DFT results

According to HSE06, substitutional Ca on the Sn site in rutile SnO2 (charge 0, spin 1, about C2v symmetry, nucleus: Sn with 6 O at 2.00 to 2.13 Å, 2.13 Å from the atom with the most spin, mean of 2 alike) (remark: the isotropic part lacks core polarization) has a principal ¹¹⁹Sn hyperfine value (smallest in size) of 70.5 MHz, a principal ¹¹⁹Sn hyperfine value (middle in size) of 72.6 MHz and a principal ¹¹⁹Sn hyperfine value (largest in size) of 79.4 MHz. According to HSE06, substitutional Sn on the Ga site adjacent to substitutional Fe on the Ga site in wurtzite GaN (charge +1, spin 5/2, about Cs symmetry, nucleus: Sn with 4 N at 2.03 to 2.04 Å, part of the defect, 3.24 Å from the atom with the most spin) (remark: the isotropic part lacks core polarization) has a principal ¹¹⁹Sn hyperfine value (smallest in size) of -16.5 MHz, a principal ¹¹⁹Sn hyperfine value (middle in size) of -18.3 MHz and a principal ¹¹⁹Sn hyperfine value (largest in size) of -23.9 MHz. According to HSE06, substitutional Sn on the Hf site in hafnon (HfSiO4) (charge -1, spin 1/2, about D2d symmetry, nucleus: Sn with 8 O at 2.20 to 2.40 Å, part of the defect and with the most spin) (remark: this charge is never the stable one; the isotropic part lacks core polarization) has a principal ¹¹⁹Sn hyperfine value (smallest in size) of -32784 MHz, a principal ¹¹⁹Sn hyperfine value (middle in size) of -32784 MHz and a principal ¹¹⁹Sn hyperfine value (largest in size) of -32805 MHz.